Computed values

crystal  system  functional  remark  activation energy from the adsorbed reactant [eV]
decomposition of surface-bound RhF6 to surface-bound RhF5 and F on Rh(111) with 5.0 coadsorbed C2H5 per nm²  surface cell area 1.01 nm²  rev-vdW-DF2  this method missed its lab check on clean surfaces' barriers  1.08